Computed values

wurtzite-derived Mg2PN3, Ga-for-P substitution (Ga_P), sublattice concentration 1/6 / r2SCAN / lattice parameter a: 9.802 Å / cell parameter along the b axis: 5.695 Å / c: 4.765 Å / ⟨dNN⟩ (dopant site, 4-fold coordination): 1.891 Å / relative variation of the volume per atom: 2.790 %
(10-10) AuYO2 surface (P63/mmc, hexagonal), 12.2 Å thin film / HSE06@PBE / EA: 2.56 eV
LuPtP (P-6m2), (11-20) surface, 4.1 Å film / PBEsol / surface energy γ: 1.66 J/m2
InScO3 (R3, rhombohedral), Ge-for-In substitution (Ge_In) (site 1 of 2), sublattice concentration 1/8 / r2SCAN / substitutional energy: 2.49 eV
In8Pt6Si (R-3, rhombohedral) / MACE-MPA-0 (machine-learned potential) / cell volume per atom: 20.0 Å3/atom
Fe3Ge (Pm-3m, cubic), Be-for-Fe substitution (Be_Fe), sublattice concentration 1/24 / PBEsol (remark: doubtful) / substitutional energy: 0.06 eV
(010) Ga3NPAs surface (Imm2, orthorhombic), 7.4 Å thin film / r2SCAN / surface energy γ: 0.73 J/m2
fluorite plutonium dioxide, neutral O monovacancy (V_O), 24-atom cell, O-rich growth conditions / r2SCAN (remark: doubtful: it includes the strain energy of another functional's geometry) / E_f: 3.26 eV
YInO3 (P63cm), Ca substituting for Y (site 2 of 2), 1 in 6 / HLE17 / total spin moment ms of the cell: 1 μ_B / largest local magnetic moment (spin contribution): 0.122 μ_B
(11-20) InAu4Sc2Mg surface (R-3m, rhombohedral), 9.4 Å thin film / r²SCAN+SOC / electronic DOS in a window of about ±0.2 eV centered on the Fermi energy: 0.581 states/eV per atom
Al2GaSc3N6 (P-3m1, trigonal), neutral Sc antisite on the Ga site (Sc_Ga), 48-atom simulation cell, with respect to the elemental phases / PBEsol / E_f: -3.46 eV
TaNiB (Cmcm), (001) surface, 9.1 Å film / r2SCAN / work function: 4.42 eV
Fr2ThI6 (P-3m1), (10-10) surface, 21.8 Å film / r2SCAN / surface energy γ: 0.08 J/m2
Co9Se8 (I4/mmm), neutral Se vacancy (4-fold site), 34-atom cell, Se-rich / OFR2 (remark: doubtful: it includes the strain energy of another functional's geometry) / E_f: 3.78 eV
thortveitite-type calcium pyroarsenate, Ge-for-As substitution (Ge_As), sublattice concentration 1/6 / HSE06 / theoretical largest energy gap near the Fermi level: 3.111 eV / theoretical HOMO-LUMO energy gap ΔEHL: 2.299 eV / total spin moment ms of the cell: 1 μ_B / largest local magnetic moment (spin contribution): 0.731 μ_B
HgZn4S3Te2 (Cm), (010) surface, 6.1 Å film / r2SCAN / EA: 3.71 eV
CoY3Te (P21/m, monoclinic) / vdW-DF2 (remark: doubtful: it includes the strain energy of another functional's geometry) / formation energy: -0.57 eV atom⁻¹
VRu4Ge3 (I4/mmm) / PET-OMat-S (machine-learned potential) / formation energy: -0.25 eV atom⁻¹
Ca2Au3Bi (P6/mmm) / r²SCAN+rVV10 (remark: doubtful) / electronic DOS in a window of about ±0.4 eV centered on the Fermi energy: 0.342 states/eV per atom
CdGa2SnAs4 (I-42m), Sc substituting for Sn, 1 in 5 / PET-OMat-S (machine-learned potential) / substitutional energy: -1.16 eV
CrGa2Sb2 (Ibam), (010) surface, 5.8 Å film / PBEsol+DMFT / theoretical electronic band gap: 0.00 eV
BaAg2Al2 (P4/nmm), (100) surface, 4.6 Å film / r²SCAN+SOC (remark: doubtful: it includes the strain energy of another functional's geometry) / surface energy γ: 0.75 J/m2
(001) ordered Cs0.2Rb0.8I surface (Immm, orthorhombic), 13.0 Å thin film / HISS+SOC / ionization potential: 5.87 eV
(10-10) RhKSe2 surface (P-3m1, trigonal), 13.2 Å thin film / HISS+SOC (remark: doubtful: it includes the strain energy of another functional's geometry) / surface energy γ: 0.52 J/m2